{"compound": "tetragonal AgBa2Bi4Zn3", "space_group": "P-4m2, #115", "method": "r²SCAN+rVV10", "imaginary part of the interband dielectric function at 0.5 eV": 11, "imaginary part of the interband dielectric function at 0.75 eV": 11, "imaginary part of the interband dielectric function at 1 eV": 15, "imaginary part of the interband dielectric function at 1.25 eV": 14, "imaginary part of the interband dielectric function at 1.5 eV": 12, "imaginary part of the interband dielectric function at 2 eV": 20}
{"compound": "tetragonal Ag3Pd4", "space_group": "I4/mmm, #139", "method": "DFT-r2SCAN", "imaginary part of the interband dielectric function at 3 eV": 9.3, "imaginary part of the interband dielectric function at 5 eV": 4.5}
{"compound": "hexagonal GaNNbTi", "space_group": "P-6m2, #187", "method": "DFT-r2SCAN", "imaginary part of the interband dielectric function at 3 eV": 14, "imaginary part of the interband dielectric function at 5 eV": 9.9}
{"compound": "Mo2TeSe3", "space_group": "Pm", "method": "r²SCAN+rVV10", "imaginary part of the interband dielectric function at 3 eV": 12, "imaginary part of the interband dielectric function at 5 eV": 11}
{"compound": "orthorhombic InMg2Sr", "space_group": "Cmcm, #63", "method": "DFT-r2SCAN", "imaginary part of the interband dielectric function at 3 eV": 10, "imaginary part of the interband dielectric function at 5 eV": 2.4}
{"compound": "tetragonal O2PbY2", "space_group": "I4/mmm, #139", "method": "DFT-r2SCAN", "imaginary part of the interband dielectric function at 0.5 eV": 4.5, "imaginary part of the interband dielectric function at 0.75 eV": 1.4, "imaginary part of the interband dielectric function at 1 eV": 0.74, "imaginary part of the interband dielectric function at 1.25 eV": 0.44, "imaginary part of the interband dielectric function at 1.5 eV": 0.29, "imaginary part of the interband dielectric function at 2 eV": 0.15}
{"compound": "cubic CdCu4Yb", "space_group": "F-43m, #216", "method": "DFT-r2SCAN", "imaginary part of the interband dielectric function at 3 eV": 8.0, "imaginary part of the interband dielectric function at 5 eV": 4.0}
{"compound": "tetragonal Pd4Pt4V", "space_group": "I4/mmm, #139", "method": "DFT-r2SCAN", "imaginary part of the interband dielectric function at 3 eV": 13, "imaginary part of the interband dielectric function at 5 eV": 4.8}
{"compound": "monoclinic Ba3Cu2Si4", "space_group": "C2/m, #12", "method": "DFT-r2SCAN", "imaginary part of the interband dielectric function at 0.5 eV": 21, "imaginary part of the interband dielectric function at 0.75 eV": 25, "imaginary part of the interband dielectric function at 1 eV": 15, "imaginary part of the interband dielectric function at 1.25 eV": 15, "imaginary part of the interband dielectric function at 1.5 eV": 12, "imaginary part of the interband dielectric function at 2 eV": 7.0}
{"compound": "tetragonal PtRhSc2", "space_group": "P4/mmm, #123", "method": "DFT-r2SCAN", "imaginary part of the interband dielectric function at 0.5 eV": 62, "imaginary part of the interband dielectric function at 0.75 eV": 43, "imaginary part of the interband dielectric function at 1 eV": 24, "imaginary part of the interband dielectric function at 1.25 eV": 13, "imaginary part of the interband dielectric function at 1.5 eV": 11, "imaginary part of the interband dielectric function at 2 eV": 7.9}
{"compound": "tetragonal Au2Ta2V", "space_group": "I4/mmm, #139", "method": "DFT-r2SCAN", "imaginary part of the interband dielectric function at 3 eV": 19, "imaginary part of the interband dielectric function at 5 eV": 12}
{"compound": "orthorhombic Al2La8Zn", "space_group": "Immm, #71", "method": "DFT-r2SCAN", "imaginary part of the interband dielectric function at 3 eV": 9.3, "imaginary part of the interband dielectric function at 5 eV": 4.8}
{"compound": "tetragonal ordered TaGa1.5Al1.5", "space_group": "P-4m2, #115", "method": "DFT-r2SCAN", "imaginary part of the interband dielectric function at 0.5 eV": 8.6, "imaginary part of the interband dielectric function at 0.75 eV": 6.9, "imaginary part of the interband dielectric function at 1 eV": 12, "imaginary part of the interband dielectric function at 1.25 eV": 13, "imaginary part of the interband dielectric function at 1.5 eV": 12, "imaginary part of the interband dielectric function at 2 eV": 25}
{"compound": "tetragonal LaSiTc", "space_group": "P4/nmm, #129", "method": "DFT-r2SCAN", "imaginary part of the interband dielectric function at 0.5 eV": 52, "imaginary part of the interband dielectric function at 0.75 eV": 53, "imaginary part of the interband dielectric function at 1 eV": 37, "imaginary part of the interband dielectric function at 1.25 eV": 17, "imaginary part of the interband dielectric function at 1.5 eV": 16, "imaginary part of the interband dielectric function at 2 eV": 15}
{"compound": "tetragonal LaNi2SbSn", "space_group": "P4/nmm, #129", "method": "DFT-r2SCAN", "imaginary part of the interband dielectric function at 0.5 eV": 49, "imaginary part of the interband dielectric function at 0.75 eV": 35, "imaginary part of the interband dielectric function at 1 eV": 26, "imaginary part of the interband dielectric function at 1.25 eV": 20, "imaginary part of the interband dielectric function at 1.5 eV": 19, "imaginary part of the interband dielectric function at 2 eV": 15}
{"compound": "rhombohedral B2Ca3Rh7", "space_group": "R-3m, #166", "method": "DFT-r2SCAN", "imaginary part of the interband dielectric function at 3 eV": 10, "imaginary part of the interband dielectric function at 5 eV": 6.6}
{"compound": "orthorhombic BRh2", "space_group": "Fdd2, #43", "method": "DFT-r2SCAN", "imaginary part of the interband dielectric function at 0.5 eV": 107, "imaginary part of the interband dielectric function at 0.75 eV": 63, "imaginary part of the interband dielectric function at 1 eV": 52, "imaginary part of the interband dielectric function at 1.25 eV": 41, "imaginary part of the interband dielectric function at 1.5 eV": 32, "imaginary part of the interband dielectric function at 2 eV": 22}
{"compound": "Y3Mg11", "space_group": "Immm", "method": "DFT-r2SCAN", "imaginary part of the interband dielectric function at 3 eV": 9.5, "imaginary part of the interband dielectric function at 5 eV": 2.5}
{"compound": "hexagonal PtTiZn", "space_group": "P63/mmc, #194", "method": "DFT-r2SCAN", "imaginary part of the interband dielectric function at 3 eV": 10, "imaginary part of the interband dielectric function at 5 eV": 9.2}
{"compound": "monoclinic HfNb4Ta", "space_group": "C2/m, #12", "method": "DFT-r2SCAN", "imaginary part of the interband dielectric function at 0.5 eV": 108, "imaginary part of the interband dielectric function at 0.75 eV": 52, "imaginary part of the interband dielectric function at 1 eV": 37, "imaginary part of the interband dielectric function at 1.25 eV": 22, "imaginary part of the interband dielectric function at 1.5 eV": 17, "imaginary part of the interband dielectric function at 2 eV": 13}
{"compound": "ZrTaCu2Ge4", "space_group": "P4mm", "method": "DFT-r2SCAN", "imaginary part of the interband dielectric function at 3 eV": 18, "imaginary part of the interband dielectric function at 5 eV": 13}
{"compound": "Zr3TiN4", "space_group": "R-3m", "method": "DFT-r2SCAN", "imaginary part of the interband dielectric function at 3 eV": 1.1, "imaginary part of the interband dielectric function at 5 eV": 5.3}
{"compound": "orthorhombic Al9Ca2Ir3", "space_group": "Cmcm, #63", "method": "DFT-r2SCAN", "imaginary part of the interband dielectric function at 3 eV": 19, "imaginary part of the interband dielectric function at 5 eV": 8.6}
{"compound": "tetragonal AgBr6K2Sn", "space_group": "I4/m, #87", "method": "r²SCAN+rVV10", "imaginary part of the interband dielectric function at 0.5 eV": 0.00, "imaginary part of the interband dielectric function at 0.75 eV": 0.00, "imaginary part of the interband dielectric function at 1 eV": 0.00, "imaginary part of the interband dielectric function at 1.25 eV": 0.04, "imaginary part of the interband dielectric function at 1.5 eV": 0.84, "imaginary part of the interband dielectric function at 2 eV": 2.4}